Calculations on the reaction Ge-Se + HCl → Ge-Cl + H-Se of one molecule with one Ge-Se bond in amorphous GeSe2 (at one 2.4 Å bond picked for a low product, with the attacked Ge bonded to 4 Se, and the leaving Se to 2 Ge at an angle of 79° to the bond) with PBE0-D3(BJ) on r²SCAN+rVV10 geometries (remark: a learned potential made the glass; the highest of 3 saddles) yield a calculated Γ-point band gap of the cell at the transition state of 2.28 eV.
Calculations on the reaction Si-CH3 + H2S → Si-SH + CH4 of one molecule with one Si-CH3 bond in hydrogenated amorphous silicon-carbon alloy (a-SiC:H) with 42 at.% H (model composition Si₄₀C₄₄H₆₀) (site: one bond selected for low TS energy, length: 1.85 Å, attacked Si neighbours: 4 C, leaving C neighbours: 3 H + 1 Si, angles to the bond at C: 105°, 111°, 116°) with PBE0-D3(BJ) on r²SCAN+rVV10 geometries (remark: the glass is a bond-switching model) yield a calculated Eg (Γ point, unreacted cell without the molecule) of 4.57 eV, a calculated Γ–Γ gap of the periodic cell at the reactant-complex geometry of 4.59 eV, a calculated Γ-point band gap of the cell at the transition state of 4.50 eV and a calculated supercell band gap at Γ in the product state of 4.55 eV.